crystal & symmetry & case & functional & remark & result \\
\hline
Ir1 Ni3 & P4/mmm, #123 & (110) facet, thickness t = 5.5 Å & LDA & doubtful: it includes the strain energy of another functional's geometry & surface energy γ 3.33 J/m^2 \\
Ge3 Si1 Ta2 & Amm2, #38 & - & SCAN+rVV10 & doubtful: it includes the strain energy of another functional's geometry & ΔE$_{mix}$ vs. I4/mmm TaGe$_{2}$ and I4/mmm TaSi$_{2}$ 10.83 meV per atom \\
Be2 Hg2 Mg1 Se3 Te2 & Cm, #8 & - & PBEsol & - & ν (Hill average) 0.325; longitudinal sound velocity v$_{l}$ (polycrystalline) 3.575 km s⁻¹; transverse acoustic velocity v$_{T}$ in polycrystalline form 1.819 km s⁻¹; Debye characteristic temperature from elastic data 207.2 K \\
Cr5Al & Cmmm & (010) surface, 12.1 Å film & optB86b-vdW & doubtful & density of electronic states g(E) within roughly 0.2 eV on either side of the Fermi level 0.745 states/eV per atom; spin polarisation in the vicinity of the Fermi level -5.70 %; largest local magnetic moment (spin contribution) 2.356 Bohr magnetons \\
Ba7 Bi3 O2 & I4/mmm, #139 & neutral point defect V$_{O}$, 24-site supercell & LDA & - & density of electronic states g(E) within roughly 0.4 eV on either side of the Fermi level 0.660 states/eV per atom \\
Ge1 Pd1 Se4 & P2/m, #10 & isolated sheet, 2-layer-thick film & MS-B86bl & - & calculated VBM–CBM gap 0.36 eV \\
Nb3NiSe6 & P6322 & - & PBEsol+DMFT & not the ground state & largest paramagnetic-state d-shell local moment at long times 0.569 Bohr magnetons; max. instantaneous d moment 1.710 Bohr magnetons \\
HfCuZn & P-62m & (10-10) surface, 17.5 Å film & vdW-DF3-opt2 & - & density of electronic states g(E) within roughly 0.2 eV on either side of the Fermi level 0.777 states/eV per atom \\
Al4 Ni3 Pt1 & I4/mmm, #139 & point defect Cd$_{Al}$, 1 out of 16 & PBEsol & - & substitutional energy 1.56 eV \\
Ca2 Cu1 Ge3 Ni4 & P$\bar{4}$m2, #115 & neutral point defect Ni$_{Ge}$ (4-fold site), 30-atom supercell, elemental reference states & MACE-MPA-0 (machine-learned potential) & - & E$_{f}$ 1.35 eV \\
HgZn3Se2Te2 & P3m1 & Bi substituting for Se (next to 4 Zn), 1 in 8 & r2SCAN & - & unit-cell edge length a 4.241 Å; lattice constant c 14.22 Å; average distance from the dopant site to its 4 nearest neighbors 2.639 Å; volumetric strain based on volume per atom 1.642 % \\
Ca2PdIn & P4/mmm & (110) surface, 9.9 Å film & r2SCAN & - & surface energy γ 0.69 J/m^2 \\
Cs2 Sb1 Tl1 & Imm2, #44 & (100) facet, thickness t = 9.2 Å & WC & - & electron affinity (EA) 0.77 eV \\
Ca5 Ir2 O12 Sr1 & P1, #1 & - & HSE06 & - & largest local magnetic moment (spin contribution) 1.749 Bohr magnetons \\
Co1 Ir3 Si2 & Pmc2$_{1}$, #26 & neutral point defect V$_{Ir}$ (next to 8 Ir and 5 Si), 24-site supercell & r2SCAN & - & density of electronic states g(E) within roughly 0.4 eV on either side of the Fermi level 0.529 states/eV per atom; spin polarisation in the vicinity of the Fermi level -13.90 %; net magnetic moment of the simulation cell (spin only) 6.082 Bohr magnetons; largest local magnetic moment (spin contribution) 1.618 Bohr magnetons \\
Ag2 Mg3 Rh1 & P$\bar{3}$m1, #164 & (10$\bar{1}$0) facet, thickness t = 3.9 Å & r2SCAN & - & surface energy γ 1.11 J/m^2 \\
Ba1 F5 Ti1 & C2/c, #15 & - & r²SCAN+D3(BJ) & - & largest local magnetic moment (spin contribution) 0.758 Bohr magnetons \\
Nb1 Pt7 & C2/m, #12 & neutral point defect V$_{Pt}$ (next to 1 Nb and 11 Pt), Pt-rich limit, 32-atom supercell & BEEF-vdW & doubtful: it includes the strain energy of another functional's geometry & E$_{f}$ 1.34 eV \\
Ba6 Pd1 Sr2 & Fm$\bar{3}$m, #225 & neutral point defect N$_{i}$, 36-atom supercell, elemental reference states & r2SCAN & doubtful: the cells may be in different spin or electronic states, so their differences needn't come from the stated change & E$_{f}$ -1.72 eV \\
Br6 Rb2 Zr1 & Fm$\bar{3}$m, #225 & - & HSE06 & - & unit-cell edge length a 10.91 Å; mass density 3.794 g/cm³; mean NN distance 2.900 Å; minimum distance between any two atoms 2.626 Å \\
Ti3IrO & I4/mcm & Sb substituting for Ir, 1 in 8 & BLYP & - & density of electronic states g(E) within roughly 0.4 eV on either side of the Fermi level 0.860 states/eV per atom \\
Ag3 Sc3 Se2 Te4 & C2/m, #12 & - & r2SCAN & - & heat of formation -1.05 eV/atom \\
arsenopyrite-type RhP$_{2}$ & - & - & SevenNet-l3i5 (machine-learned potential) & - & heat of formation -0.67 eV/atom \\
Ba1 Pd2 Sb1 Sn1 & P4/nmm, #129 & neutral point defect V$_{Sb}$, 30-atom supercell, elemental reference states & HSE06 & doubtful: it includes the strain energy of another functional's geometry & E$_{f}$ 2.00 eV \\